InCa2Ge in Fmmm, with the lattice vectors of Ca2CdGe / vdW-DF-cx / density of states N(E) averaged over approximately EF ± 0.4 eV: 0.458 states/eV per atom
stage-1 RbC8, P = 16 GPa / LAK (remark: doubtful) / density of states N(E) averaged over approximately EF ± 0.4 eV: 0.151 states/eV per atom
Al2Ru6Nb3Ti in P-3m1 / GGA-PBE (remark: doubtful) / density of states N(E) averaged over approximately EF ± 0.4 eV: 0.317 states/eV per atom
NbMo3S8 in Imm2 / GFN1-xTB (tight binding) / density of states N(E) averaged over approximately EF ± 0.4 eV: 0.309 states/eV per atom